DFT results

transition-state theory on r2SCAN+rVV10 run on bare amorphous Al2O3, reaction Ru(EtCp)2 → Ru(EtCp)* + EtCp* (Ru(EtCp)2 = bis(ethylcyclopentadienyl)ruthenium), 1.11 nm² cell, gas at 10 Pa (remark: this method missed its lab check on sticking probabilities; one patch of a glass that a learned potential made; the saddle covers only part of the step) finished: log10 of the back-reaction rate constant in s⁻¹ at 250 °C = 8.4
transition-state theory on r2SCAN+rVV10 run on W (110), bare, reaction Ta(NMe2)5 → Ta(NMe2)4* + NMe2* (Ta(NMe2)5 = pentakis(dimethylamido)tantalum), 1.13 nm² periodic slab, gas held at 10 Pa (remark: this method missed its lab check on sticking probabilities) finished: log10 of the back-reaction rate constant in s⁻¹ at 250 °C = -5.0, lg of the reactive collision probability at the surface at 250 °C = 0.0